Simulation summary

Hf8O13Se3 (space group P1) was studied in r2SCAN meta-GGA, where its volume equals 13.2 Å³ per atom.